[r2SCAN] monoclinic Hf5 Mg1 N6 (space group C2/m), Ni as a dilute alloying solute: solution energy of Ni on the N site = 2.77 eV, ΔH_sol(Ni on N site) at saturation = 3.19 eV, Ni_N defect relaxation volume ΔV_rel = 10.9 Å^3